Calculated properties

With MS2, we obtain for Ti2InAlC in P4/mmm a DOS within ~0.2 eV of E_F of 0.703 states/eV per atom.
With r2SCAN, we obtain for ReNi5 in Cmmm a DOS within ~0.2 eV of E_F of 0.933 states/eV per atom.
Calculations on Ru2Al3 in I4/mmm (uniaxial strain ε = -2% along [100]) with r²SCAN-L yield a DOS within ~0.2 eV of E_F of 0.277 states/eV per atom, a strain-induced change in total energy of 4.677 meV atom⁻¹ and a tension-positive uniaxial stress of -5.306 GPa.
Calculations on YZrCu2Sn2 in P-6m2 with PBEsol yield a DOS within ~0.2 eV of E_F of 0.373 states/eV per atom, a modulus of rigidity (Hill average) of 56.29 GPa, a polycrystalline Young's modulus (Hill) of 141.7 GPa, a C11 of 194.7 GPa, a C12 of 76.47 GPa and a C13 of 67.11 GPa.
Calculations on ZrPt2Ga in P6_3/mmc with HSE06 yield a DOS within ~0.2 eV of E_F of 0.373 states/eV per atom, a modulus of rigidity (Hill average) of 67.71 GPa, a polycrystalline Young's modulus (Hill) of 182.0 GPa, a C11 of 302.1 GPa, a C12 of 163.6 GPa and a C13 of 122.0 GPa.
With r2SCAN, we obtain for CuPt in P4/mmm a DOS within ~0.2 eV of E_F of 0.928 states/eV per atom and an average electron speed at the Fermi level of 4.101 10⁵ m/s.
Calculations on anti-CdI2-type Ti2O (+4.5% [11-20]/[1-100] shear strain) with LDA yield a DOS within ~0.2 eV of E_F of 0.354 states/eV per atom, an average electron speed at the Fermi level of 3.571 10⁵ m/s, a strain-induced change in total energy of 10.02 meV atom⁻¹ and a shear stress τ of 6.250 GPa.
Calculations on Ge2PtS2Te in P3m1 with OFR2 yield a DOS within ~0.2 eV of E_F of 0.596 states/eV per atom.
Calculations on BaScAl in P4/nmm (fixed BaScSn cell) with HISS yield a DOS within ~0.2 eV of E_F of 0.193 states/eV per atom.
Calculations on PdGeTe in F-43m with PBEsol+SOC yield a DOS within ~0.2 eV of E_F of 0.206 states/eV per atom and an average electron speed at the Fermi level of 5.502 10⁵ m/s.
Calculations on Au2PSe4 in I-42m with LDA yield a DOS within ~0.2 eV of E_F of 0.719 states/eV per atom.
With r2SCAN, we obtain for Cd4MgTe5 in R-3m a DOS within ~0.2 eV of E_F of 0.334 states/eV per atom.
With HSE06, we obtain for Au2In3Ag in R3m a DOS within ~0.2 eV of E_F of 0.280 states/eV per atom.
Calculations on In2AlGaTe4 in I-42m with HSE06 yield a DOS within ~0.2 eV of E_F of 0.116 states/eV per atom.
Calculations on W3Te in Pm-3n with LDA yield a DOS within ~0.2 eV of E_F of 0.660 states/eV per atom.
With vdW-DF-C09, we obtain for Y4Au3Li in P4/mmm a DOS within ~0.2 eV of E_F of 0.688 states/eV per atom.